First-principles data

substitutional P on the Al site at the Σ3 (112)[1-10] symmetric tilt grain boundary of CsCl-type NiAl, one solute atom per 0.80 nm² by r²SCAN (remark: not checked against measurements) → Rice-Wang change in the work of separation per solute atom (negative if embrittling) (solute at its most stable site on either fracture surface) -1.35 eV, change in the work of separation per area (solute at its most stable site on either fracture surface) -0.27 J/m², free-surface segregation energy from a substitutional site in bulk NiAl (negative if bound) (solute at its most stable site on either fracture surface) -1.74 eV
zinc impurity at the (10-13)[1-210] symmetric tilt boundary in hexagonal close-packed ruthenium, one solute atom per 0.67 nm² by RPBE (remark: only its sign in r2SCAN was checked against measurements) → Rice-Wang change in the work of separation per solute atom (negative if embrittling) (solute left where the cleavage finds it) -0.99 eV
interstitial H at the coincidence interface of Pnma NiSi(010) with Ta-terminated WC-type TaN(0001), one solute atom per 1.42 nm², matched at 5:19 surface cells, rotated by 7.4°, TaN strained by 3.5% and -3% by r²SCAN (remark: this method missed its lab check; an idealized interface, with no sites tried inside the TaN; the host has moments that may be an artifact; the conductor would break within itself first) → Rice-Wang change in the work of separation per solute atom (negative if embrittling) (solute on the NiSi fracture surface) -0.21 eV, change in the work of separation per area (solute on the NiSi fracture surface) -0.02 J/m²
Sb substituting for Si at the Σ9 (221)[1-10] symmetric tilt grain boundary in fluorite CoSi2, one solute atom per 1.27 nm² by RPBE (remark: not checked against measurements) → Rice-Wang change in the work of separation per solute atom (negative if embrittling) (solute left where the cleavage finds it) -1.38 eV
In-doped Σ3 (111)[1-10] symmetric tilt grain boundary in bcc Mo, one solute atom per 0.69 nm² by GGA-PBEsol (remark: only its sign in r2SCAN was checked against measurements) → Rice-Wang change in the work of separation per solute atom (negative if embrittling) (solute at its most stable site on either fracture surface) -1.25 eV
Bi at the Σ9 symmetric tilt grain boundary with [1-10] tilt axis and (221) habit plane in fcc Cu, one solute atom per 0.77 nm² by GGA-PBEsol (remark: only its sign in r2SCAN was checked against measurements) → Rice-Wang change in the work of separation per solute atom (negative if embrittling) (solute left where the cleavage finds it) -1.87 eV
substitutional Sn at the Al site of the Σ5 (310)[001] symmetric tilt grain boundary in CsCl-type RuAl, one solute atom per 0.84 nm² by RPBE (remark: not checked against measurements) → Rice-Wang change in the work of separation per solute atom (negative if embrittling) (solute at its most stable site on either fracture surface) -1.06 eV
Al substituting for Co at the coincidence interface of Si-terminated CoSi2(111) with β-Si3N4(0001), one solute atom per 0.49 nm², matched at 4:1 surface cells, rotated by 0°, Si3N4 strained by -1.2% and -1.2% by GGA-PBEsol (remark: the same calculation in r2SCAN missed its lab check; an idealized interface, with no sites tried inside the Si3N4; the fracture surfaces are metastable) → Rice-Wang change in the work of separation per solute atom (negative if embrittling) (solute on the CoSi2 fracture surface) -0.42 eV
Cu substituting for Ru at the coincidence interface of RuAl(110) with Si-terminated 3C-SiC(111), one solute atom per 1.64 nm², matched at 13:20 surface cells, rotated by 16.1°, SiC strained by 0.8% and -1.3% by RPBE (remark: the same calculation in r2SCAN missed its lab check; an idealized interface, with no sites tried inside the SiC; includes a transfer of charge that parted faces wouldn't have) → Rice-Wang change in the work of separation per solute atom (negative if embrittling) (solute on the SiC fracture surface) 0.89 eV
interstitial C at the coincidence interface of tetragonal MoSi2(110) with Ru(0001), one solute atom per 1.24 nm², matched at 7:19 surface cells, rotated by 4.2°, Ru strained by 1.6% and 1.3% by r²SCAN (remark: this method missed its lab check; an idealized interface, with no sites tried inside the Ru; the conductor would break within itself first) → Rice-Wang change in the work of separation per solute atom (negative if embrittling) (solute on the MoSi2 fracture surface) -0.64 eV, change in the work of separation per area (solute on the MoSi2 fracture surface) -0.08 J/m²
Cl at the coincidence interface of Ir(111) with cubic (3C) SiC(111) terminated by Si, one solute atom per 0.77 nm², matched at 4:3 surface cells, rotated by 30°, SiC strained by 1.9% and 1.9% by r²SCAN (remark: this method missed its lab check; an idealized interface, with no sites tried inside the SiC; the conductor would break within itself first; includes a transfer of charge that parted faces wouldn't have) → Rice-Wang change in the work of separation per solute atom (negative if embrittling) (solute on the SiC fracture surface) -5.81 eV, change in the work of separation per area (solute on the SiC fracture surface) -1.21 J/m²
P on the Al sublattice at the Σ5 (310)[001] symmetric tilt GB of θ-phase CuAl$_2$, one solute atom per 0.91 nm² by GGA-PBEsol (remark: not checked against measurements) → Rice-Wang change in the work of separation per solute atom (negative if embrittling) (solute at its most stable site on either fracture surface) -0.42 eV